Simulation summary

ilmenite-type MnNiO3, 600 K
functional: r²SCAN+U
median mean free path of heat-carrying phonons: 34 nm
median group velocity of heat-carrying phonons: 4.2 km/s
median τph (heat carriers): 7.4 ps

TmNaS2 [R-3m], 300 K
functional: r2SCAN meta-GGA
median mean free path of heat-carrying phonons: 20 nm
median group velocity of heat-carrying phonons: 2.3 km/s
median τph (heat carriers): 9.4 ps

PdNa2Cl4 [P4/ncc], 300 K
functional: r2SCAN meta-GGA
cutoff frequency for 50% of the phonon heat transport: 30 1/cm
cutoff frequency for 90% of the phonon heat transport: 92 1/cm

CrGaPtO6 [P4_2nm], 300 K
functional: r2SCAN meta-GGA
cutoff frequency for 50% of the phonon heat transport: 81 1/cm
cutoff frequency for 90% of the phonon heat transport: 155 1/cm

Zn2CuNi [P4/mmm]
functional: r2SCAN meta-GGA
ωp: 7.4 eV
square root of the mean-square Fermi velocity: 0.79 ×10⁶ m/s
Allen–Dynes logarithmically averaged phonon energy: 15 meV
Allen–Dynes root-mean-square phonon frequency ω2: 18 meV
λ⟨ω²⟩: 72 meV²
phonon energy at which the cumulative electron-phonon coupling λ(ω) reaches half its total: 17 meV

Sc4O [Cmce]
functional: r2SCAN meta-GGA
rms displacement of Sc along the a axis at 298 K: 0.084 Å
√⟨u_b²⟩ of Sc at 298 K: 0.082 Å
rms thermal displacement of Sc atoms parallel to c at 298 K: 0.090 Å
rms displacement of O along the a axis at 298 K: 0.088 Å
√⟨u_b²⟩ of O at 298 K: 0.086 Å
rms thermal displacement of O atoms parallel to c at 298 K: 0.082 Å

V3O5F [Pmn2_1]
functional: r²SCAN+U
average V vibrational frequency ωav: 300 1/cm
average O vibrational frequency ωav: 438 1/cm
average F vibrational frequency ωav: 307 1/cm

BiCaLi [Pnma]
functional: r²SCAN+rVV10
frequency of the highest phonon mode: 361 1/cm
phonon band centre: 175 1/cm
Debye temperature ΘD based on the mean phonon frequency ⟨ω⟩: 335 K
largest frequency gap in the phonon band structure: 57 1/cm
zero-point energy (ZPE): 32.5 meV/atom
specific heat capacity at constant volume cV (T = 298 K): 0.271 J/(g K)